Simulation summary

compound, case, functional, result
gaseous RhOF⁻, "quartet, anion of: fluorooxorhodium", ωB97X-D3(BJ), "ω_1 (harmonic, 4 modes in ascending order) 157 cm⁻¹; ω_2 (harmonic, 4 modes in ascending order) 159 cm⁻¹; ω_3 (harmonic, 4 modes in ascending order) 466 cm⁻¹; ω_4 (harmonic, 4 modes in ascending order) 858 cm⁻¹"
[FeBr(H2O)5]²⁺ in aqueous solution, "octahedral, sextet", B3LYP-D4/C-PCM with no outer waters, oxygen–hydrogen bond length for the most positive hydrogen 0.973 Å; vibrational ZPE 327.2 kJ/mol; coordination number of iron 6